Calculated properties

BaSe3 (P-421m) by r²SCAN → ΔEf -1.24 eV per atom
Ir6Ni5 (P-1) by r²SCAN → ΔEf 0.01 eV per atom
CuTi5Sb3 (P63/mcm) by r²SCAN+rVV10 → ΔEf -0.57 eV per atom
K8Li8Pb7VF48 (P312) by PBE0 → ΔEf -2.59 eV per atom
PdOsNb6 (I4/mmm) by r²SCAN → ΔEf -0.18 eV per atom
PdMnTi2Sb2 (R3m) by r²SCAN → ΔEf -0.53 eV per atom
Ga2MoTi3 (Cmmm) by r²SCAN → ΔEf -0.49 eV per atom
In2K3Te4 (P1) by r²SCANh → ΔEf -0.95 eV per atom
Sn2TiSe4 (Pbam) by r²SCAN+rVV10 → ΔEf -0.77 eV per atom
Hg5TeSe4 (I-4m2) by r²SCAN → ΔEf -0.24 eV per atom
Ca5Ge3 (I4/mcm) by r²SCAN+rVV10 → ΔEf -0.74 eV per atom
V2BC (Cmcm) by r²SCAN → ΔEf -0.72 eV per atom
Ru6UTm5 (Immm) by r²SCAN → ΔEf -0.57 eV per atom
Cu63Sb (Fm-3m) by r²SCAN → ΔEf 0.01 eV per atom
ScNb2O6 (P42/mnm) by r²SCAN → ΔEf -3.13 eV per atom
ScTeSe (P-1) by r²SCAN+rVV10 → ΔEf -1.40 eV per atom